Calculated properties

| Crystal | Space group | Theory | Result |
|---|---|---|---|
| LiAl2 | P63/mmc | r²SCAN | logarithmic mean energy of the phonons that couple 21.3 meV; London penetration depth without defects in r2SCAN 45 nm; coherence length without defects in r2SCAN 918 nm; product of λ and the phonons' mean square energy in r2SCAN 303 meV² |
| Ti2MoC2N | P63/mmc, No. 194 | PBEsol | logarithmic mean energy of the phonons that couple 34.5 meV; London penetration depth without defects 80 nm; coherence length without defects 15 nm; spread of the superconducting gap over the Fermi surface 43 %; product of λ and the phonons' mean square energy 1501 meV² |